## (11-20) CoPtSi4 surface in R-3m, 3.9-Å-thick slab
DFT-PBE results
surface energy γ: 1.33 J m-2

## Ba2FeNbO6 (barium iron niobate) in P4/mmm, F substituting for O (F(O)) (next to 1 Nb), 16.7% F doping
DFT-r2SCAN results
N(E) within ~0.4 eV of E_F: 0.198 states/eV per atom
spin polarization P close to the Fermi level: -60.51 %
total spin magnetic moment of the cell: 4.202 Bohr magnetons
max. atomic spin moment m_s: 3.600 Bohr magnetons